1. tetragonal Hf<sub>0.5</sub>Zr<sub>0.5</sub>O<sub>2</sub>:Sr,Ta (P42/nmc, 6.25% Sr and 12.5% Ta relative to all cations), cell and ions relaxed to zero stress, single Hf<sub>13</sub>Zr<sub>13</sub>Ta<sub>4</sub>Sr<sub>2</sub>O<sub>64</sub> SQS cell: r2SCAN+rVV10 (remark: the tetragonal cell is distorted, and is tetragonal only on average) mean Born effective charge of Ta 6.29 e, mean Born effective charge of Hf 5.32 e, mean Born effective charge of Zr 5.41 e, mean Born effective charge of Sr 2.60 e, mean Born effective charge of O -2.65 e
2. tetragonal (P42/nmc) Hf0.5Zr0.5O2 with Sr on 3.12% of the cation sites and Ta on 6.25% of the cation sites, stress-free, one quasi-random Zr15Hf14Ta2SrO64 cell: r2SCAN+rVV10 (remark: the tetragonal cell is distorted, and is tetragonal only on average) mean Born effective charge of Ta 6.29 e, mean Born effective charge of Hf 5.32 e, mean Born effective charge of Zr 5.39 e, mean Born effective charge of Sr 2.58 e, mean Born effective charge of O -2.66 e